reaction Mo(C6H6)2* → Mo(cyclo[CCHCHCHCHCH])(C6H6)* + H* on Si-terminated tetragonal MoSi2(112) precovered with 15.7 Si per nm², 1.65 nm² cell; harmonic transition-state theory on RPBE//rev-vdW-DF2 (remark: the surface itself rearranges; the layer rearranges into a lower form than its reference; the search may have missed a lower arrangement of the layer; the layer is metastable; the barrier may be too low, as DFT didn't follow the whole path; no saddle, as the path falls straight to the products; may be too fast, as any rise to the separated fragments isn't counted); log10 of the forward rate coefficient in s⁻¹ at 200 °C 10.4; log10 of the forward rate coefficient in s⁻¹ at 300 °C 10.6; log10 of the forward rate coefficient in s⁻¹ at 400 °C 10.9; log10 of the reaction probability per gas-surface collision at 300 °C -5.5
F-43m SiGe with [Sb_Ge] = 1.5×10²¹ cm⁻³ (6.25% of Ge sites), ordered alloy, periodic array of neutral dopants, at the undoped r2SCAN lattice, no spin-orbit coupling; TASK on r2SCAN geometries (remark: the same calculation in HSE06 missed its lab check); calculated energy gap change due to doping, between the band edges of host character -0.057 eV
clean Cu(111), reaction BuNH2 → C4H10N* + H* (by C-H scission; BuNH2 = butylamine), 0.88 nm² cell, gas at 10 Pa; transition-state theory on optB88-vdW//r2SCAN+rVV10 (remark: r2SCAN+rVV10 missed its lab check on sticking probabilities; assumes that the H is carried off; the product is barely a minimum); log10 of the net rate per site in s⁻¹ at 150 °C, ignoring competing reactions -1.1; log10 of the net rate per site in s⁻¹ at 250 °C, ignoring competing reactions -0.8; log10 of the net rate per site in s⁻¹ at 350 °C, ignoring competing reactions -0.6; log10 of the net rate per site in s⁻¹ at 450 °C, ignoring competing reactions -0.5
amorphous In-Ga-Zn-O (In:Ga:Zn = 1:1:2), Zn atom (bonded to 4 O at 1.84 to 2.05 Å), defect-free, quenched sample 6; r2SCAN with semicore states (remark: such values missed their lab check; a learned potential made the glass); ⁶⁷Zn quadrupole coupling constant (C_Q) 27.6 MHz